First-principles data

Crystal  Symmetry  Case  Method  First-inflection energy of the fluorine K absorption edge with a full 1s core hole [eV]  Full-core-hole first-peak position in F 1s XAS [eV]  Absorption cross-section at the first F K-edge peak with a full core hole [Mb]  Photon energy of the most intense F 1s NEXAFS resonance with a full core hole [eV]
calcium platinum fluoride CaPtF<sub>6</sub>  R-3, rhombohedral  element: F, hole: whole  r2SCAN, with a whole hole  684.2  684.6  0.663  684.6